Computed values

Compound & Method & Remark & E$_f$ (vs. CH$_4$(g), H$_2$(g)) [eV] \\
\hline
cyclo[C(CC)CCC(CH2)CHCH] adsorbed on Ru(10-15) & r²SCAN+rVV10//rev-vdW-DF2 & the same calculation in rev-vdW-DF2 missed its lab check & 9.10 \\